Au2Ti4N3 [P-3m1] by r2SCAN, quasi-harmonic to first order => α_c (300 K, r²SCAN) 8.0 ×10⁻⁶ K⁻¹
Ni2ZrSb [P63/mmc] by r2SCAN, quasi-harmonic to first order => α_c (300 K, r²SCAN) 17.1 ×10⁻⁶ K⁻¹
Ca2YTh3Sb6 [C2/m] by r2SCAN, quasi-harmonic to first order => α_c (300 K, r²SCAN) 11.6 ×10⁻⁶ K⁻¹